Computed values

When cadmium at the lithium position in ferroelectric LiNbO3 in R3c, rhombohedral (1-in-8 replacement) is calculated with PBE, the substitution energy is 3.84 eV. When neutral interstitial carbon in anti-NiAs-type BRh (supercell size: 32 atoms) is calculated with PBEsol, the largest shift of a host atom is 0.319 Å. We ran PBEsol on Cl substituting for N (next to 3 Ti and 3 V) in ZrTiVN3 in P3m1 (16.7% Cl) and found that its density of states within about 0.4 eV of the Fermi level is 0.530 states/eV per atom. When HfZrAs4 in Pmn21 is calculated with RPBE, the density of states within about 0.4 eV of the Fermi level is 0.162 states/eV per atom. We ran rSCAN on an isolated sheet of AlInSTe2 and found that its theoretical band gap is 0.00 eV. When the (100) surface plane of HfSiTe in P4/nmm, tetragonal (9.1-Å-thick slab) is calculated with WC, the density of states within about 0.2 eV of the Fermi level is 0.558 states/eV per atom. When the (110) surface plane of Ag2CdLi in P4/mmm, tetragonal (4.5-Å-thick slab) is calculated with PBEsol, the work function is 3.62 eV. We ran PBE on the (11-20) surface of Li2NbBiO6 in R-3 (5.3 Å film) and found that its surface energy is 0.74 J/m². We ran r2SCAN+D4 on the (001) surface of Al in Fm-3m (4.0 Å film) and found that its theoretical band gap is 0.00 eV. When bulk Al (Fm-3m) is measured, the band gap is 0 eV (a metal, no gap). When a neutral silicon vacancy (site 1 of 3) in Ge2N8Si3Sn in Pm, monoclinic (relative to the pure elements, supercell of 28 atoms) is calculated with LDA (remark: doubtful: it includes the strain energy of another functional's geometry), the formation energy is 7.66 eV. When the (100) surface plane of LaO8Si2Ta in I-4m2, tetragonal (6.9-Å-thick slab) is calculated with PBEsol, the ionization energy is 7.25 eV. We ran HSE06@PBE on ordered Mg0.5Zn0.5I2 in P2/m, monoclinic and found that its theoretical band gap is 2.82 eV. When 2H-PbI2 in P-3m1 is calculated with r2SCAN+D3(BJ), the hole mass (harmonic mean over directions) is 1.006 m_e. When bismuth at the selenium position (next to 3 Mo) in MoSe4Ta in P-6m2, hexagonal (1-in-16 replacement) is calculated with PBEsol (remark: doubtful: it includes the strain energy of another functional's geometry), the substitution energy is 1.97 eV. When a neutral phosphorus vacancy in ordered AlP0.5As0.5 in P-4m2, tetragonal (supercell size: 32 atoms) is calculated with PBEsol, the net spin moment of the cell is 0.983 μB and the largest spin moment on one atom is 0.036 μB. We ran rev-vdW-DF2 on an isolated sheet of CrGeTe3 in R-3, rhombohedral (1-layer) and found that its mean distance to the nearest neighbour is 2.607 Å, its height between the outermost atoms is 3.441 Å and its lattice constant a is 6.858 Å.